crystal  symmetry  functional  remark  result  experimental value
K₂Hf₂BrCl₅  #38  r2SCAN meta-GGA  -  density 4.305 g/cm³; mean distance to the nearest neighbour 2.779 Å; lattice constant a 5.384 Å; lattice constant b 7.432 Å; lattice constant c 13.35 Å; mean distance from Cl to its 2 nearest neighbours 2.621 Å  -
AlB₅N₆  #189  r²SCAN+rVV10  -  density 2.407 g/cm³; mean distance to the nearest neighbour 1.483 Å; lattice constant a 4.515 Å; lattice constant c 6.450 Å; mean distance from B to its 3 nearest neighbours 1.467 Å; mean distance from Al to its 3 nearest neighbours 1.721 Å  -
MgCdS₂  #115  HSE06 hybrid DFT  -  density 3.469 g/cm³; mean distance to the nearest neighbour 2.478 Å; mean distance from Cd to its 4 nearest neighbours 2.543 Å; mean distance from Mg to its 4 nearest neighbours 2.457 Å  -
Ni₅Co₂Cu₄  #8  DFT (PBEsol)  -  density 9.375 g/cm³; mean distance to the nearest neighbour 2.433 Å; lattice constant a 12.63 Å; lattice constant b 3.498 Å; lattice constant c 5.526 Å; β of the conventional cell 105.1 °  -
Ta₁₁NbCr₄  #221  r2SCAN meta-GGA  -  density 14.53 g/cm³; mean distance to the nearest neighbour 2.767 Å; lattice constant a 6.398 Å; mean distance from Nb to its 8 nearest neighbours 2.763 Å; mean distance from Ta to its 8 nearest neighbours 2.771 Å  -
SrMgBi₂  #139  DFT (PBEsol)  -  density 7.130 g/cm³; mean distance to the nearest neighbour 3.174 Å; mean distance from Sr to its 12 nearest neighbours 3.650 Å  -
Pt₃AuB₄  #21  r2SCAN meta-GGA  -  density 12.28 g/cm³; mean distance to the nearest neighbour 1.938 Å; lattice constant a 5.453 Å; lattice constant b 7.343 Å; lattice constant c 5.575 Å; mean distance from Pt to its 4 nearest neighbours 2.167 Å  -
Bi8S9O3  P1  DFT (PBEsol)  -  density 7.040 g/cm³; mean distance to the nearest neighbour 2.418 Å; lattice constant a 7.032 Å; lattice constant b 8.421 Å; lattice constant c 8.834 Å; mean distance from O to its 3 nearest neighbours 2.249 Å  -
In2GaSb3  C2/m  r2SCAN meta-GGA  -  density 6.886 g/cm³; mean distance to the nearest neighbour 2.940 Å; mean distance from Sb to its 6 nearest neighbours 2.992 Å  -
InB₃N₃P  #38  r²SCAN+D3(BJ)  -  density 2.386 g/cm³; mean distance to the nearest neighbour 1.590 Å; mean distance from In to its 5 nearest neighbours 2.347 Å  -
Cu₆V₂S₄TeSe₃  #8  r2SCAN meta-GGA  -  density 4.818 g/cm³; mean distance to the nearest neighbour 2.279 Å; lattice constant a 13.31 Å; lattice constant b 7.974 Å; lattice constant c 7.651 Å; β of the conventional cell 124.1 °  -
Ba₂Sr₂Au₄AsP₃  #5  r2SCAN meta-GGA  -  density 7.780 g/cm³; mean distance to the nearest neighbour 2.731 Å; lattice constant a 6.263 Å; lattice constant b 15.29 Å; lattice constant c 6.265 Å; β of the conventional cell 90.59 °  -
Ti₂WCo₃AlGe₂  #6  DFT (PBEsol)  -  density 8.742 g/cm³; mean distance to the nearest neighbour 2.427 Å; lattice constant a 6.058 Å; lattice constant b 3.696 Å; lattice constant c 6.080 Å; β of the conventional cell 118.7 °  -
Ba₃AlGaGeSi  #9  r2SCAN meta-GGA  -  density 4.617 g/cm³; mean distance to the nearest neighbour 2.945 Å; lattice constant a 6.692 Å; lattice constant b 19.86 Å; lattice constant c 6.692 Å; β of the conventional cell 99.80 °  -
Sn2PbMg2Se2Te3  Immm  HSE06 hybrid DFT  -  density 6.063 g/cm³; mean distance to the nearest neighbour 2.904 Å; lattice constant a 4.210 Å; lattice constant b 6.244 Å; lattice constant c 21.54 Å; mean distance from Pb to its 6 nearest neighbours 3.202 Å  -
Mg2CdHf3N6  P31m  HSE06 hybrid DFT  -  density 8.438 g/cm³; mean distance to the nearest neighbour 2.095 Å; lattice constant a 5.672 Å; lattice constant c 5.514 Å; mean distance from Mg to its 4 nearest neighbours 2.123 Å; mean distance from Cd to its 4 nearest neighbours 2.260 Å  -
CrMoFe₈Rh₂  #115  r2SCAN meta-GGA  doubtful  density 8.601 g/cm³; mean distance to the nearest neighbour 2.511 Å; mean distance from Cr to its 16 nearest neighbours 2.832 Å; mean distance from Mo to its 16 nearest neighbours 2.836 Å  -
Rb2CaZn2SeS3  Cm  HSE06 hybrid DFT  -  density 3.635 g/cm³; mean distance to the nearest neighbour 2.632 Å; lattice constant a 15.66 Å; lattice constant b 4.051 Å; lattice constant c 7.884 Å; β of the conventional cell 109.2 °  -
SnC₂N₄  #224  HSE06 hybrid DFT  -  density 1.715 g/cm³; mean distance to the nearest neighbour 1.308 Å; lattice constant a 7.274 Å; mean distance from Sn to its 4 nearest neighbours 1.948 Å  -
BaMgRu₂O₈  #82  r2SCAN meta-GGA  -  density 4.992 g/cm³; mean distance to the nearest neighbour 1.893 Å; lattice constant a 5.241 Å; lattice constant c 11.91 Å; mean distance from Ba to its 8 nearest neighbours 2.655 Å; mean distance from Mg to its 8 nearest neighbours 2.364 Å  -
pyrite IrO₂  -  r2SCAN meta-GGA  -  density 12.64 g/cm³; mean distance to the nearest neighbour 2.006 Å; lattice constant a 4.902 Å; mean distance from Ir to its 6 nearest neighbours 2.006 Å  IrO2 (P42/mnm): density = 11.7 g/cm³
In₄BNP₄  #8  DFT (PBEsol)  -  density 5.055 g/cm³; mean distance to the nearest neighbour 2.177 Å; lattice constant a 12.33 Å; lattice constant b 3.854 Å; lattice constant c 9.504 Å; β of the conventional cell 117.8 °  -
CaMgAg₂Au₃  #5  r2SCAN meta-GGA  -  density 10.59 g/cm³; mean distance to the nearest neighbour 2.807 Å; lattice constant a 5.391 Å; lattice constant b 10.08 Å; lattice constant c 5.632 Å; β of the conventional cell 116.8 °  -
MoW₄Al  #12  r2SCAN meta-GGA  -  density 15.16 g/cm³; mean distance to the nearest neighbour 2.698 Å; lattice constant a 9.879 Å; lattice constant b 3.160 Å; lattice constant c 6.369 Å; β of the conventional cell 108.9 °  -